Simulation summary

defect pyrochlore RbFe₂F₆ / HSE06 / calculated E_gap 1.5 eV
CaAl₂SiO₄(OH)₄ in I4₁/a / r2SCAN / formation energy per atom -2.5 eV/atom
Mg₂Ir₅B₂P in P4/mbm / r2SCAN / incompressibility 247 GPa
AuHfN in R-3m / r2SCAN / magnitude of the N quadrupole coupling constant 0.161 MHz / position of the highest-frequency peak in the nitrogen NQR spectrum 0.121 MHz
BaMgPdSn₂ in P4/nmm / r2SCAN / 5p orbital population per Ba atom (occupied states) 6.0 / barium 5p band centre (filled states only, Fermi level at zero) -13.50 eV / 4d orbital population per Pd atom (occupied states) 9.4 / palladium 4d band centre (filled states only, Fermi level at zero) -3.15 eV / 5s orbital population per Sn atom (occupied states) 1.6 / tin 5s band centre (filled states only, Fermi level at zero) -7.15 eV
Ag3Sn3Se8 in R-3m / r2SCAN+rVV10 / volume per atom 25 Å³/atom
CeNi3 in P63/mmc / r2SCAN / magnetization 0.017 T / spin polarization P at the Fermi energy 22 %
Hf3Zr3Al2 in R32 / r2SCAN / volume per atom 21 Å³/atom